AuInSb (P4/nmm) | r2SCAN meta-GGA | lattice constant a 4.747 Å | unit-cell edge length c 6.673 Å | ρ 9.575 g/cm^3 | nearest-neighbor distance averaged over all atoms 2.884 Å
MgZr3 (P-6m2) | EAM (force field) | lowest zone-centre optic mode frequency (negative when imaginary) 59.99 cm^-1